Computed values

Calculations on fcc Rh symmetric tilt Σ5 (310)/[001] GB with Zr solute (one impurity atom per 0.91 nm²) with r2SCAN (remark: not checked against measurements) yield a free-surface segregation energy from a substitutional site in bulk Rh (negative if bound) (solute left where the cleavage finds it) of -0.39 eV.

Calculations on Co segregated to the coincidence interface between Rh(111) and TiN(001) (solute coverage 1 atom per 1.00 nm², 16:11 coincidence cell, 4.3° rotation, TiN strained 2.4% and -0.8%) with r2SCAN (remark: not checked against measurements; an idealized interface, with no sites tried inside the TiN; the host has moments that may be an artifact) yield a free-surface segregation energy from a substitutional site in bulk Rh (negative if bound) (solute on the Rh fracture surface) of -0.24 eV.